[DFT-r2SCAN] amorphous indium-gallium oxide (1:5 In:Ga), O atom (bonded to 3 Ga; 2.49 Å from the defect) at interstitial H (charge -1; as a hydroxyl; nearest metals Ga at 2.3 Å, Ga at 2.6 Å, In at 2.7 Å, Ga at 2.8 Å and Ga at 3.1 Å) (remark: such values missed their lab check; a learned potential made the glass; metals trap two of the electrons, and in HSE06 such forms are almost never as stable as charge +1; the sign means little, as η is near 1): quadrupole coupling C_Q of ¹⁷O = 5.45 MHz, field-gradient asymmetry η = 0.92